Simulation summary

Within r2SCAN meta-GGA, a Ga atom (bonded to 5 O; to 4 O without the defect; 2.96 Å from the defect) at interstitial H (charge +1; as a hydroxyl; nearest metals Zn at 2.5 Å, In at 2.6 Å, Ga at 3.0 Å, In at 3.0 Å and In at 3.2 Å) in InGaZnO4 in the amorphous state (remark: such values missed their lab check; a learned potential made the glass; includes a lasting rearrangement of the glass) is found to have a ⁷¹Ga NMR quadrupolar coupling parameter C_Q of 29.3 MHz and an asymmetry parameter of the nuclear quadrupole interaction of 0.17.